Simulation summary

Y3PdLi2 [P4/mmm]
functional: PET-OMat-S (machine-learned potential)
elastic tensor component C44: 23.43 GPa
Poisson's ratio from the Hill-averaged bulk and shear moduli: 0.324
polycrystalline longitudinal elastic wave velocity vl: 3.776 km s⁻¹
transverse acoustic velocity vT in polycrystalline form: 1.928 km s⁻¹
Debye temperature ΘD from the average sound velocity: 222.5 K